Computed values

| Compound | Symmetry | Case | Theory | Remark | b-axis lattice thermal conductivity κ_lat at 300 K with mass substitution on one element (HSE06, phonon BTE) [W/(m·K)] | c-axis κL at 300 K (HSE06, phonon BTE, one element's mass modified) [W/(m·K)] | Orientationally averaged lattice thermal conductivity κ_lat with boundary scattering in 20 nm grains and a modified mass for one element (HSE06-BTE, T = 300 K) [W/(m·K)] |
|---|---|---|---|---|---|---|---|
| MgNiO2 | R-3m | temperature: 300, grain: 20, mass of: Mg, mass: 58.7 | Boltzmann equation in the hybrid HSE06, with Mg's mass set to 58.7 | without scattering by spins | 24.22 | 24.98 | 7.98 |